We ran GGA-PBEsol on orthorhombic Cs₂HgS₂ in Pbam ((010)-plane biaxial strain: +2.4%, cell clamped out of plane) and found that its electron effective mass m* is 0.51 m_0. When orthorhombic CoV₂C₂ in Pnnm is calculated with GGA-PBE, the V/N is 8.9 Å³ per atom.